Crystal  Space group  System  Method  Remark  Result
Rb$_{2}$CdSnCl$_{6}$  R-3  barium atom occupying a rubidium lattice site (Ba$_\text{Rb}$), 1 in every 8 substituted  HSE  doubtful  substitution energy -0.53 eV
Sn$_{2}$SeSC$_{2}$N$_{2}$F$_{2}$  Pmn2$_{1}$  -  r2SCAN+rVV10  doubtful  m$_{h}$* (harmonic average over directions) 1.115 m_0
beta-RbCrCl3  C2/m  (100) surface, 18.0 Å film  r2SCAN+rVV10  not the ground state  electron affinity (EA) 2.89 eV
YFeF$_{6}$  Fm-3m  (001) facet, thickness t = 8.2 Å  r²SCAN  -  E$_{vac}$ − E$_{VBM}$ 8.46 eV
Hf$_{3}$SnO$_{8}$  P2  -  r²SCAN  -  volume 12.1 Å³/atom
PbGeO4  Pnc2  -  r²SCAN  -  density ρ 8.330 g/cm³; mean nearest-neighbor separation 1.891 Å; lattice parameter b 4.745 Å; lattice constant c 5.660 Å; mean separation ⟨d⟩ between lead and its 6 closest neighbors 2.156 Å; mean separation ⟨d⟩ between germanium and its 6 closest neighbors 1.952 Å
Al2Te2ClI  Cm  Ti substituting for Al (next to 1 Cl), 1 in 12  PET-OMat-S+D3(BJ) (machine-learned potential)  -  substitution energy 0.26 eV
Cu$_{2}$Al$_{3}$  P-3m1  lithium atom occupying a copper lattice site (Li$_\text{Cu}$), 1 in every 12 substituted  DFT-LDA  doubtful: it includes the strain energy of another functional's geometry  substitution energy 0.55 eV
CsAuTe$_{2}$Se  C2/c  (100) facet, thickness t = 9.7 Å  r²SCAN  -  E$_{surf}$ 0.29 J/m^2
HfAu$_{5}$  C2/m  -  GGA-PBEsol  -  density of states within about 0.2 eV of the Fermi energy 0.433 states/eV per atom
Y2Au2Pb  P42/mnm  Sn substituting for Pb, 1 in 8  GGA-PBEsol  -  substitution energy -0.38 eV
CdZn$_{4}$S$_{2}$Se$_{3}$  Imm2  (100) facet, thickness t = 7.9 Å  HSE  -  calculated band gap E$_{g}$ 2.85 eV
IrCoZn  I4mm  copper atom occupying a cobalt lattice site (Cu$_\text{Co}$), 1 in every 9 substituted  GGA-PBEsol  -  density of states within about 0.4 eV of the Fermi energy 1.038 states/eV per atom; spin polarization P close to the Fermi level -10.20 %; largest local magnetic moment (spin contribution) 1.012 μB
SrCuBi  P4/nmm  -  GGA-PBEsol  -  density of states within about 0.4 eV of the Fermi energy 0.179 states/eV per atom
PuOBr  P4/nmm  (100) surface, 4.0 Å film  r²SCAN  -  electron affinity (EA) 3.58 eV
Ba2SmCu3O6  P4/mmm  (101) surface plane, 3.7 Å film  GGA-PBEsol  -  E$_{surf}$ 0.87 J/m^2
AgBSe$_{2}$  -  aluminum atom occupying a boron lattice site (Al$_\text{B}$) in a sheet, 1 in every 8 substituted  HSE  doubtful  E$_{vac}$ − E$_{VBM}$ 6.09 eV
BaAu2Ga2  I4/mmm  Pd substituting for Au, 1 in 10  r²SCAN  -  substitution energy -0.10 eV
CaAgCu$_{3}$Ni  Cm  -  PBEsol+DMFT  -  largest screened d-shell local moment in the paramagnetic phase 0.098 μB; maximum short-time (τ = 0) d-shell moment 0.933 μB; effective mass enhancement 1.191
HfP$_{2}$O$_{6}$F$_{2}$  P-3m1  -  G0W0+BSE  -  binding energy of the first direct exciton 1.440 eV; n(589 nm) with excitonic effects 1.612
Sc2Mn2CSi2  I4/mmm  (100) surface, 3.8 Å film  HSE  -  electron work function 3.58 eV
Ga$_{2}$AlAs$_{2}$Sb  Pm  neutral aluminum vacancy defect (Vac$_\text{Al}$) (next to 3 As and 1 Sb), 24-atom host supercell, chemical potentials taken from the elemental phases  SCAN+rVV10  doubtful: it includes the strain energy of another functional's geometry  formation energy 3.25 eV
Y$_{6}$Al$_{2}$C  Fm-3m  (111) facet, thickness t = 22.1 Å  r2SCAN+SOC  -  electron work function 3.61 eV
Hf$_{2}$SnGeO$_{8}$  Cmm2  neutral antisite germanium on the tin sublattice (Ge$_\text{Sn}$), 48-atom host supercell, chemical potentials taken from the elemental phases  GGA-PBEsol  -  formation energy 0.40 eV